Simulation summary

| Compound | System | Functional | Remark | log10 of the forward reaction rate per site in s⁻¹ at unit coverages and 200 °C | log10 of the forward reaction rate per site in s⁻¹ at unit coverages and 300 °C | log10 of the forward reaction rate per site in s⁻¹ at unit coverages and 400 °C |
|---|---|---|---|---|---|---|
| Langmuir–Hinshelwood step SiH4* + Cl* → SiH3* + HCl* on the (110) surface of Mo precovered with 8.9 Cl per nm² | cell cross-section 1.12 nm^2 | harmonic transition-state theory on r2SCAN+rVV10//rev-vdW-DF2 | the same calculation in rev-vdW-DF2 missed its lab check on clean surfaces' barriers; an adsorbed state may be short-lived; it may split as it lands; a lower path, on which other bonds change too, may exist; only an estimate, as no saddle converged | -10.1 | -6.5 | -4.0 |